Computed values

[r2SCAN on HSE06 geometries] beta-Ga2O3 (C2/m), Zr on Ga's site next to interstitial O, charge 0, spin 1/2, on the Ga site with 6 O at a mean 2.00 Å, about C1 symmetry, nucleus: Ga with 5 O at 1.86 to 2.00 Å, 2.0 Å from the atom with the most spin (remark: this charge is never the stable one; the isotropic part lacks core polarization; in a test radical the isotropic part was over 25% off the all-electron value): ⁶⁹Ga isotropic hyperfine coupling = -83.5 MHz, Ga-69 dipolar hyperfine constant A_dip (A∥ = A_iso + 2A_dip) = -1.98 MHz
[PBEsol on HSE06 geometries] wurtzite GaN (P63mc), B on Ga's site next to Mn on Ga's site, charge +2, spin 1, about Cs symmetry, nucleus: Ga with 4 N at 1.94 to 2.02 Å, 3.18 Å from the atom with the most spin, mean of 2 alike (remark: the isotropic part lacks core polarization): ⁶⁹Ga isotropic hyperfine coupling = 26.1 MHz, Ga-69 dipolar hyperfine constant A_dip (A∥ = A_iso + 2A_dip) = 2.01 MHz
[r2SCAN on HSE06 geometries] zinc-blende GaAs (F-43m), sulfur–gallium complex (S_As–Ga_As), charge +1, spin 1, about Cs symmetry, nucleus: Ga with 1 Ga at 2.39 Å, 2 As at 2.47 Å and 1 S at 2.50 Å, 2.39 Å from the atom with the most spin (remark: the ground state is unsure; the isotropic part lacks core polarization; in a test radical the isotropic part was over 25% off the all-electron value): ⁶⁹Ga isotropic hyperfine coupling = -56.1 MHz, Ga-69 dipolar hyperfine constant A_dip (A∥ = A_iso + 2A_dip) = 2.05 MHz
[DD-PBE0 on HSE06 geometries] zinc-blende GaP (F-43m), O on P's site next to Si on Ga's site, charge -1, spin 1/2, about C1 symmetry, nucleus: Ga with 4 P at 2.37 to 2.39 Å, 4.25 Å from the atom with the most spin (remark: this charge is never the stable one; the isotropic part lacks core polarization): ⁶⁹Ga isotropic hyperfine coupling = 192 MHz, Ga-69 dipolar hyperfine constant A_dip (A∥ = A_iso + 2A_dip) = 4.49 MHz